Calculated properties

formula & space group & system & theory & volume [Å³ per atom] \\
\hline
LaPtGe$_{2}$Sn & #107 & - & HSE06 & 22.0 \\
Cd$_{2}$Si$_{2}$P$_{3}$As & #5 & - & MACE-MPA-0 (machine-learned potential) & 22.5 \\
Ga$_{2}$CoRh$_{3}$ & #164 & - & HSE06 & 13.4 \\
SnIn$_{2}$CaO$_{6}$ & #146 & at p = 9 GPa & HSE06 & 12.3 \\
TaTi$_{2}$N$_{3}$ & #139 & - & r²SCAN & 10.0 \\
AlB$_{2}$N$_{3}$ & #186 & at p = 4 GPa & PET-OMAD-S (machine-learned potential) & 7.3 \\
Ta2Pd & Fmmm & - & PBEsol & 16.4 \\
MgAl2Se4 & R-3m & - & PET-OMat-S+D3(BJ) (machine-learned potential) & 23.8 \\